DFT results

DFT (PBEsol) run on W-Mo compound WMo, (001)-cut slab, about 10 Å thick ({211} on the underlying cubic axes), with Ge for the outermost W finished: work function φ = 4.56 eV
DFT (PBE) run on rock-salt InN [Fm-3m], (110) surface, 6.6 Å film finished: work function φ = 4.34 eV
DFT (PBE) run on PtPdSi2 (platinum palladium silicide) [Pmn2_1, No. 31], (100) slab, 7.2 Å film finished: work function φ = 4.78 eV
DFT (PBEsol) run on Hf-Pd-Cd compound Hf4PdCd [C2/m, No. 12], (100) slab, 5.9 Å film finished: work function φ = 3.31 eV
DFT (PBEsol) run on B20 PtGa (110) surface, 6.9 Å film finished: work function φ = 4.52 eV
PW91 run on HfSSe, point defect P(S) in a sheet, 14.3% P finished: work function φ = 5.52 eV
DFT (PBEsol) run on TiSi (titanium monosilicide) [Cmmm, No. 65], (100) slab, 7.2 Å film finished: work function φ = 3.95 eV
DFT (PBEsol) run on nickeline (nickel monoarsenide), (11-20) slab, 5.4 Å film finished: work function φ = 4.87 eV